Compound  Space group  Case  Method  Remark  Result
Mn2GaAl  Pmmm  (110) surface, 6.5 Å film  r2SCAN  doubtful: it includes the strain energy of another functional's geometry  surface energy 1.40 J m-2
Ga2AlAs3  Imm2  (010) face, 6.0 Å film  PBE+rVV10L  -  ionization potential (IP) 5.21 eV